[DFT-r2SCAN] Cu2MgGeTe4 (I-42m, no. 121): directional harmonic mean hole mass ⟨1/m_h*⟩⁻¹ = 0.159 mₑ
[DFT-PBEsol] RbMg4SbBi2 (P4/mmm, no. 123): directional harmonic mean hole mass ⟨1/m_h*⟩⁻¹ = 0.413 mₑ, G_Hill = 12.50 GPa, modulus of elasticity (Hill average) = 31.76 GPa, second-order elastic constant C11 = 58.81 GPa, second-order elastic constant C12 = 9.50 GPa
[DFT-PBEsol] BaSr2CdTe4 (P2/m, no. 10): directional harmonic mean hole mass ⟨1/m_h*⟩⁻¹ = 0.274 mₑ, G_Hill = 15.78 GPa, modulus of elasticity (Hill average) = 41.22 GPa, Poisson's ratio (Hill) = 0.306, speed of sound (longitudinal, polycrystalline) = 3.216 km s⁻¹
[v2-sregTM] LiIrS2 (P63/mmc, no. 194): directional harmonic mean hole mass ⟨1/m_h*⟩⁻¹ = 1.226 mₑ
[DFT-r2SCAN] AgZn2AlS4 (I-42m, no. 121): directional harmonic mean hole mass ⟨1/m_h*⟩⁻¹ = 0.708 mₑ
[DFT-PBEsol] CaAl4As4Se (R3m, no. 160): directional harmonic mean hole mass ⟨1/m_h*⟩⁻¹ = 0.297 mₑ
[DFT-r2SCAN] ScIn2AlN4 (P2/m): directional harmonic mean hole mass ⟨1/m_h*⟩⁻¹ = 0.467 mₑ
[DFT-r2SCAN] Cd3MgSe3Te (P3m1, no. 156): directional harmonic mean hole mass ⟨1/m_h*⟩⁻¹ = 0.419 mₑ
[DFT-HSE06] Cu2NiSiO4 (P2/m, no. 10): directional harmonic mean hole mass ⟨1/m_h*⟩⁻¹ = 1.284 mₑ, max. atomic spin moment m_s = 1.710 Bohr magnetons
[DFT-r2SCAN] In5P2As3 (I-4m2, no. 119): directional harmonic mean hole mass ⟨1/m_h*⟩⁻¹ = 0.085 mₑ
[DFT-r2SCAN] Y4TeSe3F4 (Cm): directional harmonic mean hole mass ⟨1/m_h*⟩⁻¹ = 0.438 mₑ, maximum zone-centre vibrational frequency of the computational cell = 438.1 cm-1, excess enthalpy over a mechanical mixture of R-3m YSeF and R-3m YTeF = 6.840 meV/atom
[vdW-DF] Cs2SnHgBr6 (R-3, no. 148): directional harmonic mean hole mass ⟨1/m_h*⟩⁻¹ = 0.539 mₑ
[r²SCAN+rVV10] Al8AsN7 (F-43m): directional harmonic mean hole mass ⟨1/m_h*⟩⁻¹ = 0.476 mₑ
[HISS] LiZnH3 (R-3c, no. 167): directional harmonic mean hole mass ⟨1/m_h*⟩⁻¹ = 2.288 mₑ, G_Hill = 18.83 GPa, modulus of elasticity (Hill average) = 45.82 GPa, maximum zone-centre vibrational frequency of the computational cell = 1719 cm-1, Poisson's ratio (Hill) = 0.217, speed of sound (longitudinal, polycrystalline) = 4.477 km s⁻¹
[mBEEF] BaSrCa4P4 (C2/m, no. 12) (remark: doubtful): directional harmonic mean hole mass ⟨1/m_h*⟩⁻¹ = 0.997 mₑ
[PBEsol+D3] SrB2C2 (I4/mcm, no. 140) (remark: doubtful: the gap is so narrow that the bands may be inverted): directional harmonic mean hole mass ⟨1/m_h*⟩⁻¹ = 0.519 mₑ
[DFT-HSE06] K4PdPtS4 (Cm): directional harmonic mean hole mass ⟨1/m_h*⟩⁻¹ = 1.351 mₑ, G_Hill = 15.18 GPa, modulus of elasticity (Hill average) = 40.00 GPa, maximum zone-centre vibrational frequency of the computational cell = 354.6 cm-1, excess enthalpy over a mechanical mixture of Cmc21 K2PtS2 and Cmc21 K2PdS2 = 0.043 meV/atom, Poisson's ratio (Hill) = 0.318
[rVV10] HfH2SeS (C2/m, no. 12) (remark: doubtful): directional harmonic mean hole mass ⟨1/m_h*⟩⁻¹ = 0.287 mₑ
[DFT-PBEsol] Sr2InBiO6 (C2/m, no. 12) (remark: doubtful): directional harmonic mean hole mass ⟨1/m_h*⟩⁻¹ = 1.980 mₑ
[DFT-r2SCAN] Li2MgGeSe3S (P1) (remark: doubtful): directional harmonic mean hole mass ⟨1/m_h*⟩⁻¹ = 0.672 mₑ
[DFT-PBEsol] Ga8P3As4Sb (Pm) (remark: doubtful: the gap is so narrow that the bands may be inverted): directional harmonic mean hole mass ⟨1/m_h*⟩⁻¹ = 0.111 mₑ
[DFT-r2SCAN] Ta3VPt4Al4 (P-43m, no. 215): directional harmonic mean hole mass ⟨1/m_h*⟩⁻¹ = 0.238 mₑ, maximum zone-centre vibrational frequency of the computational cell = 334.7 cm-1, excess enthalpy over a mechanical mixture of F-43m TaPtAl and F-43m VPtAl = 11.10 meV/atom
[SCAN] Pb2SnS2Te (P-3m1) (remark: doubtful): directional harmonic mean hole mass ⟨1/m_h*⟩⁻¹ = 0.094 mₑ
[LDA (VWN)] CsLi2Sb (R-3m, no. 166): directional harmonic mean hole mass ⟨1/m_h*⟩⁻¹ = 0.299 mₑ
[WC] CsRbNa2S2 (P4mm): directional harmonic mean hole mass ⟨1/m_h*⟩⁻¹ = 1.237 mₑ, G_Hill = 12.23 GPa, modulus of elasticity (Hill average) = 31.34 GPa, second-order elastic constant C11 = 44.92 GPa, second-order elastic constant C12 = 8.60 GPa
[rVV10] In2Se5S (P1, no. 1) (remark: doubtful): directional harmonic mean hole mass ⟨1/m_h*⟩⁻¹ = 0.863 mₑ
[DFT-r2SCAN] Mg4GeSe3S2 (Cm, no. 8): directional harmonic mean hole mass ⟨1/m_h*⟩⁻¹ = 0.194 mₑ, maximum zone-centre vibrational frequency of the computational cell = 264.6 cm-1, excess enthalpy over a mechanical mixture of I4 Mg4GeS5 and I4 Mg4GeSe5 = 10.00 meV/atom
[mTASK] Ga4SnAs2Se (I-42m, no. 121): directional harmonic mean hole mass ⟨1/m_h*⟩⁻¹ = 0.148 mₑ
[r²SCAN+D3(BJ)-ATM] Be2ZnCdTe4 (Pm, no. 6) (remark: doubtful): directional harmonic mean hole mass ⟨1/m_h*⟩⁻¹ = 0.341 mₑ
[DFT-r2SCAN] Ba2SrIn2AsP3 (Cm, no. 8): directional harmonic mean hole mass ⟨1/m_h*⟩⁻¹ = 0.639 mₑ, maximum zone-centre vibrational frequency of the computational cell = 302.2 cm-1, excess enthalpy over a mechanical mixture of C2/m Ba2SrIn2As4 and C2/m Ba2SrIn2P4 = 5.507 meV/atom
[vdW-DF2] AuCdI3 (C2/m, no. 12) (remark: doubtful): directional harmonic mean hole mass ⟨1/m_h*⟩⁻¹ = 1.281 mₑ
[mBJ] SrGeF (R-3m, no. 166): directional harmonic mean hole mass ⟨1/m_h*⟩⁻¹ = 1.997 mₑ